DFT results

We ran r²SCAN+D3(BJ) on a free-standing 2D crystal of rhombohedral HfZr$_2$S$_3$Se$_3$ (space group R3, #146) (1 layer) and found that its calculated smallest direct gap is 1.679 eV. When orthorhombic FrCuO$_2$(1 0 0) surface (space group Cmcm, #63) (8.2 Å film) is calculated with HSE06 hybrid DFT, the calculated smallest direct gap is 3.064 eV.